Calculated properties

With r2SCAN+rVV10, we obtain for the etch step (*O)3SiBr + HCl(g) → (*O)2SiBrCl + *OH (HCl breaking the Si-O back bond) on α-cristobalite SiO2(101) surface with 4.9 single silanols/nm² (1.63 nm² cell) (remark: this method missed its lab check on barriers) an activation barrier (from the adsorbed state) of 1.71 eV, a transition-state energy (relative to the separated reactants) of 1.37 eV and a reverse barrier of 0.45 eV.
Calculations on the reaction Si-H* + Ru(dmpd)2 → Si-Ru(dmpd)* + Hdmpd (with further changes of bonds; Ru(dmpd)2 = bis(2,4-dimethylpentadienyl)ruthenium) on Si(100)-2×1:H, with a single H on every dimer atom (1.18 nm² cell) with r2SCAN+rVV10 (remark: this method missed its lab check on barriers; a lower path may exist; crowded by its periodic images; the saddle may be that of another motion) yield an activation barrier (from the adsorbed state) of 1.32 eV and a transition-state energy (relative to the separated reactants) of 0.75 eV.